Calculations on orthorhombic AgBaLaSe3 (space group Cmcm, No. 63) with r2SCAN and r2SCAN+rVV10 yield an electronic contribution to the dielectric constant of 6.40, an ionic dielectric constant of 8.13, an index of refraction (n) of 2.53, a Δn of 0.142, a normal-incidence reflectance below the band gap of 0.188 and an electronic polarizability of 26.3 Å³ per formula unit.